Calculated properties

With a mean-field microkinetic model on optB88-vdW//rev-vdW-DF2 (worse than guessing on published processes), we obtain for thermal-mode ALD of Al3Ta, step 1 TaF5, step 2 Al(CH3)2Cl, step 3 H2, on the Al-terminated Al3Ta(110) growth surface (doses: 10 Pa for 2 s then 100 Pa for 10 s then 100 Pa for 10 s, with 5 s purges) (remark: this model missed its lab check; saturation is unsure, as dense layers rebuild the surface; self-limited growth, off the film's composition, with solid C favoured; the amount may depend on the film's assumed reach; the outcome rests on a by-product's vapour pressure, which is very unsure) a net growth per cycle (GPC) of Al at 300 °C of 0.38 atoms/nm².
Calculations on Zn at the Ga position neighboring Cd at the Ga position (Zn_Ga–Cd_Ga) in wurtzite GaN (space group P63mc) (charge 0, spin 1, about C1 symmetry, nucleus: Cd with 4 N at 2.12 to 2.23 Å, part of the defect, 2.17 Å from the atom with the most spin) with PBEsol on HSE06 geometries (remark: the isotropic part lacks core polarization) yield an A_iso(¹¹¹Cd) of 121 MHz and a b(¹¹¹Cd) [A∥ = a + 2b] of 12.4 MHz.
Calculations on CuPd (space group Pm-3m) (tensile axis ∥ [111], all other σ_ij = 0) with r²SCAN (remark: past the first instability in r2SCAN) yield a true stress at 25% elongation of 16.1 GPa.
Calculations on the reaction Ni(iPr-amd)2* → Ni(CH3CH(CH3)NC(CH3)NC(CH3)CH3)(iPr-amd)* + H* on Al/Ni-terminated NiAl(110) precovered with 0.6 iPr-amd per nm² (1.64 nm² cell, iPr-amd: N,N'-diisopropylacetamidinate) with RPBE//rev-vdW-DF2 (remark: the clean surface was searched harder than the layer; it binds differently on the clean surface) yield a transition-state destabilisation relative to the clean surface, both energies referenced to the gas (positive = less stable) of 1.37 eV.
Calculations on a missing O atom neighboring Al at the Ti position (V_O–Al_Ti) in antiferrodistortive SrTiO3 (charge +2, spin 1/2, on the O site with 4 Sr and 2 Ti at a mean 2.49 Å, about C1 symmetry, nucleus: Al with 5 O at 1.78 to 1.85 Å, part of the defect, 1.84 Å from the atom with the most spin) with r2SCAN on HSE06 geometries (remark: some of the distortion may be the host's own) yield a quadrupole coupling constant C_Q(²⁷Al) of 5.18 MHz and a local spin population from Voronoi analysis of -0.013 electrons.
With HSE06, we obtain for Ru at the Ga position (Ru_Ga) in 3C-GaP (charge -1, spin 1, about C3v symmetry, nucleus: Ga with 4 P at 2.37 to 2.38 Å, 3.84 Å from the atom with the most spin, mean of 3 alike) (remark: the ground state is unsure; the isotropic part lacks core polarization) an A_iso(⁶⁹Ga) of 59.0 MHz and an anisotropic part (A∥ − a_iso)/2 of the ⁶⁹Ga hyperfine interaction of 2.16 MHz.
Calculations on the surface reaction Si2Cl6* → SiCl2SiCl3* + Cl* on silicon-terminated CoSi2(111) precovered with 1.3 iPr-amd/nm² (1.49 nm² cell, iPr-amd: N,N'-diisopropylacetamidinate) with rev-vdW-DF2 (remark: this method missed its lab check on clean surfaces' barriers; the clean surface's cell may differ in width) yield a transition-state destabilisation relative to the clean surface, both energies referenced to the gas (positive = less stable) of -0.27 eV.
Calculations on Sb2Te3 (space group R-3m) (tetradymite structure, in tension along [2-1-10], other stresses relaxed) with r2SCAN+rVV10 (remark: past the first instability in r2SCAN+rVV10) yield a true stress at 27.5% elongation of 6.64 GPa.
With RPBE on r2SCAN geometries, we obtain for the recoil ejection of H from the surface of rearranged form of amorphous SiO2 with free OH, then modified (added HCl: 2.8 per nm²) (kick along the outward normal to the H atom and not to its ligands, which has 1 H-Cl bond to the surface or its ligands and lies 0.90 Å below the highest atom, 1.45 nm² cell at 0 K) (remark: not checked against measurements; a learned potential made the glass) an unrelaxed removal energy of neutral H (all atoms fixed) of 4.43 eV.
With HSE06, we obtain for the H interstitial neighboring Cl at the O position (H_i–Cl_O) in m-ZrO2 (charge +1, spin 1/2, on the O site with 3 Zr at a mean 2.09 Å, about C1 symmetry, nucleus: Zr with 7 O at 2.05 to 2.29 Å, 3.17 Å from the atom with the most spin) (remark: hardly checked against measurements for such a metal; this charge is never the stable one; the orbital term is left out, and may be large; the isotropic part lacks core polarization) an axial hyperfine parameter b of ⁹¹Zr (defined by A∥ = a + 2b) of -4.86 MHz.
With ωB97X-D3(BJ), we obtain for the gas-phase oxidative addition of CH4 to Co(CO)3 to form CoH(CH3)(CO)3 (remark: a species has a lower, rearranged form) a separation in the product of the carbon and hydrogen atoms whose bond was cleaved of 2.21 Å, a C–H Mayer bond order in the product (broken bond) of 0.13, a distance between the newly bonded Co and C atoms in the product of 1.99 Å, a Mayer bond index for the Co-C bond formed in the product of 0.90, a distance between the newly bonded Co and H atoms in the product of 1.48 Å and a Mayer bond index for the Co-H bond formed in the product of 0.74.
With r2SCAN+rVV10, we obtain for a HfS2-supported PtSSe layer (Se-Pt-S bottom to top) in the registry halfway between AbC AcB and AbC BaC (stacking written from the bottom layer up, anion sites capitalized, lattice mismatch fully accommodated by strain) (remark: not checked against measurements) a relative stacking energy (AbC AcB set to zero) of 20.93 meV per unit cell, a spacing of the atomic planes bounding the van der Waals gap of 3.242 Å and an electrostatic potential difference (vacuum above minus vacuum below) of -740.5 mV.
Calculations on CH3CH(CH3)OH* → CH3CH(CH2)OH* + H* on Rh(111) precovered with 9.9 F/nm² (surface cell area 1.01 nm²) with harmonic transition-state theory on r2SCAN+rVV10//rev-vdW-DF2 (remark: the same calculation in rev-vdW-DF2 missed its lab check on clean surfaces' barriers; any barrier to entering the layer is left out; the slab's lower magnetic state isn't used; may be too fast, as any rise to the separated fragments isn't counted) yield a log10 of the unblocked reaction probability per gas-surface encounter at 300 °C (no blocking by the layer) of 0.0.
With RPBE ΔSCF on r2SCAN+rVV10 geometries, we obtain for a Cl atom (bonded to Ge; one of 3 alike) of intact adsorbed GeCl4 on O-precovered Ru(0001) (0.25 ML, hcp sites, 2×2) (adsorbed at an areal density of 0.99/nm²) (remark: its lab check passed, but had no case like this; at best metastable, as a reacted form is lower) a Cl 2p3/2 BE (vs. E_F, one-point calibration to experiment) of 199.17 eV.
Calculations on an I atom (in HISi; bonded to Si) of reacted SiH2I2 (split into H3IO2Si (with H2O2 from the slab, with no bond to the surface), H (on Ge) and I (on Ge)) on OH- and H-passivated Ge(100)-2×1 (one of each per dimer, OH lining one side of the row and H the other) (adsorbed at an areal density of 0.78/nm²) with r2SCAN on r2SCAN+rVV10 geometries (remark: other products may be lower) yield a ground-state Bader charge of I of -0.62 e, an atoms-in-molecules (AIM) charge on I with the core vacancy present and its charge counted of 0.12 e and an increase in the adsorbate's Bader electron population with the core hole (an overestimate of the charge transfer) of 0.19.
Calculations on V_O + 2 F near the a-SiO2/a-InGaZnO4 interface (1.6 Å into the a-SiO2 from interface 1) with HSE06 (remark: one site in one model; not checked against measurements) yield a binding energy (positive if bound) relative to 2 separate atoms of interstitial F 3.8 Å into the amorphous SiO2, Fermi level at the VBM of amorphous InGaZnO4 of 3.28 eV.
With HSE06 band edges on the r2SCAN+rVV10 line-up, we obtain for a shorted capacitor of tetragonal (P4mm) BaTiO3 (001) between Cr(001) electrodes (17 cation planes thick, ending in BaO, bcc Cr strained to fit the film, started as one domain, polarity named as it started) (remark: this method missed its lab check; the film split into two opposed domains, so its polarization and field are only means; carriers spilled into the film in r2SCAN+rVV10, so barriers and fields reflect a pinned band edge, not the interface; rough, as the potential in the film isn't linear) a Schottky barrier for electrons Φ_Bn (P away from the contact) of -0.06 eV, an electron barrier height for polarization directed toward the interface of -0.08 eV, a hole Schottky barrier height with polarization pointing away from the interface of 3.32 eV and a p-type Schottky barrier with polarisation pointing towards the interface of 3.33 eV.
Calculations on the breaking of the Zr-O bond in a cluster model of ZrO2, Zr(OH)3-OZr(OH)3, on reaction with H3PO4 in the aqueous phase (3 additional explicit waters, etchant concentration 1 mol/L, via initial coordination of the entering group to the metal) with PBE0-D3(BJ)/SMD//B3LYP-D4 (remark: this method missed its lab check; includes the metal's uptake of water; the metal may hold too few waters; forms with a further bridge, which can be much lower, were left out) yield a relative Gibbs energy of TS2 (hydrogen transfer, 25 °C, separated reactants as zero) of -89.7 kJ/mol and a G_rel of the 3rd TS (Zr-O bond-breaking step, T = 25 °C, zero at isolated reactants) of -64.4 kJ/mol.
With r²SCAN, we obtain for 3C-SiC (F-43m) containing 1.5×10²¹ cm⁻³ of substitutional Pb_C (3.12% of the C sublattice) (non-SOC calculation, ordered array of neutral impurities, host at its undoped r2SCAN lattice constants) (remark: not checked against measurements) a number of delocalized host-band carriers per dopant atom of 0.00.
Calculations on cleavage fracture on (10-10) planes in Pd2Al3 (space group P-3m1) (D5₁₃ (Ni2Al3-type) structure, cleaved between planes 1.22 Å apart, Al-terminated on one side and mixed Pd/Al-terminated on the other) with r²SCAN (remark: not checked against measurements) yield a Griffith work of fracture after relaxation in a 1×1 in-plane cell (both fracture surfaces together) of 3.12 J/m^2, an unrelaxed cleavage energy (total for both faces) of 3.40 J/m^2, an ideal cleavage strength (rigid separation) of 20.5 GPa, an opening displacement at peak traction of 0.6 Å and a rigid separation energy per cut bond of 0.46 eV.
With RPBE//r2SCAN+rVV10, we obtain for the reaction NH3(g) → N(surface) + 3/2 H2(g) on initially bare InP(110), after adsorbing 2.7 N per nm² (1.47 nm² cell) (remark: r2SCAN+rVV10 missed its lab check on metals; a rebuilt layer, which a real surface needn't reach) a coverage-averaged reaction energy, 0 → this coverage of 1.28 eV.
Calculations on an O vacancy with added 2 H (charge +2; 0.4 Å into the amorphous In3GaZn2O8 from the interface; nearest its centre are H at 1.3 Å, O at 1.8 Å and Ga at 1.9 Å) in a stack of a-HfO2/a-In3GaZn2O8 stack with PBEsol on HSE06 geometries (remark: atoms' shifts narrowly missed their lab check; one small model of the interface) yield an initial-state shift in the 1s binding energy of one oxygen atom caused by the defect centered 4.9 Å away of 0.39 eV.
With LAK on r2SCAN geometries, we obtain for an In atom (bonded to 6 O at 2.09 to 2.36 Å) (the higher in coupling of 2 such) in amorphous In-Ga-Zn oxide (In:Ga:Zn = 3:2:1) (defect-free, quenched sample 5) (remark: such values missed their lab check, which had only other elements; a learned potential made the glass) a ¹¹⁵In C_Q of -209 MHz.
With r2SCAN on HSE06 geometries, we obtain for Ru on a lattice site (Ru_C) in diamond (C) (charge -1, spin 1/2, about C3v symmetry, nucleus: C with 3 C at 1.49 to 1.51 Å and 1 Ru at 1.83 Å, 1.83 Å from the atom with the most spin, mean of 3 alike) (remark: in a test radical the isotropic part was over 25% off the all-electron value) an isotropic ¹³C hyperfine coupling constant of 1.08 MHz and a dipolar ¹³C hyperfine coupling constant T (A∥ = a_iso + 2T) of 2.27 MHz.
With r²SCAN, we obtain for Sb-site-doped InSb (F-43m) with 2.3×10²⁰ Si atoms per cm³ (1.56% of that sublattice) (neutral dopants in a periodic supercell, lattice constants fixed at the undoped r2SCAN+rVV10 values, without SOC) (remark: not checked against measurements) a number of valence-band holes per acceptor of 1.
With PBEsol, we obtain for Ir on Au's site at the 1/2⟨110⟩ 60° dislocation in Au (space group Fm-3m) (Burgers vector 1/2⟨110⟩, line along ⟨110⟩, glide plane (111), one defect per 8.7 Å of line) a distance between Ir and its closest neighboring atom at the core of 2.73 Å, a Löwdin Q(Ir), core site of -0.25 e, a distance of the lowest-energy site from the dislocation core centre of 5.8 Å and an excess Voronoi volume of its most stable site in the clean dislocation core of -1.2 %.
With RPBE on rescaled r2SCAN geometries, we obtain for an additional N atom in a-Ta4N (in one cell, at the highest saddle of the easiest endless path, with nearby atoms Ta 1.96, Ta 2.00, Ta 2.20, Ta 2.26, Ta 2.31 Å away, without zero-point energy) (remark: not checked against measurements; exchange with the host's own atoms wasn't searched, and may be easier; for H in metallic glasses such barriers are mostly above the measured ones; a learned potential made the glass) a permeation activation energy (per atom, referenced to gas-phase N2) of -0.42 eV and an activation energy for diffusion Q_d of 1.69 eV.
Calculations on the reaction AsCl3(g) → AsCl2* + Cl* (dissociative adsorption) at neighbouring atoms of two dimers in one row (bare Si and bare Si) on H-terminated Si(001)-(2×1) except at the reaction site (2.36 nm² surface cell) with HSE06-D3(BJ)//r2SCAN+rVV10 (remark: not checked against measurements) yield an adsorption energy prior to reaction, negative for binding of -1.02 eV and an overall reaction energy, from the separated reactants to the product of -3.62 eV.
With HSE06 on r2SCAN geometries, we obtain for an In atom (bonded to 6 O; 3.79 Å from the defect) at an O vacancy holding one H (charge -1; as H on metal; the missing O was bonded to 3 Ga; nearest metals Ga at 1.8 Å, Ga at 1.8 Å, Ga at 2.0 Å, Ga at 3.3 Å and Ga at 3.6 Å) in amorphous InGaO_x (In/Ga = 1/5) (remark: such values missed their lab check, which had only other elements; a learned potential made the glass; metals trap two of the electrons, and in HSE06 such forms are almost never as stable as charge +1) a ¹¹⁵In C_Q of 189 MHz.
Calculations on Bi at the Ta position (Bi_Ta) in TaN (space group P-62m) (lowest-energy inequivalent site, rich limits bounded by the elemental phases or spontaneous vacancy formation, competing compounds not considered) with RPBE on r2SCAN geometries (remark: not checked against measurements; may not be converged with the cell's size) yield a dissolution energy of Bi from bulk Bi (Ta-rich) of 5.08 eV and a dissolution energy of Bi from bulk Bi (N-rich) of 3.11 eV.
Calculations on Sc at the Mg position neighboring Sc at the Mg position (Sc_Mg–Sc_Mg) in periclase (MgO) (charge 0, spin 1, about D2h symmetry, nucleus: O with 6 Mg at 2.06 to 2.11 Å, 4.77 Å from the atom with the most spin, mean of 4 alike) with r2SCAN on HSE06 geometries (remark: in a test radical the isotropic part was over 25% off the all-electron value) yield a ¹⁷O isotropic hyperfine coupling constant of -0.52 MHz and an anisotropic ¹⁷O hyperfine coupling constant b (A∥ = a + 2b) of -0.07 MHz.
Calculations on an O atom (neighbours Zn at 1.99 Å (which has 4 O), In at 2.14 Å (6 O), In at 2.17 Å (6 O), In at 2.17 Å (5 O)) in amorphous InZnO_x (In/Zn = 1/2) (defect-free, melt-quenched sample 1, broadened by 1 eV, energy scale aligned to the experimental peak of ZnO) with r2SCAN with a full core hole (remark: not checked against measurements; a learned potential made the glass) yield an O K-edge XAS peak cross-section (1st of 2 peaks) of 1.02 Mb and an O K-edge XAS peak cross-section (peak 2 of 2) of 0.70 Mb.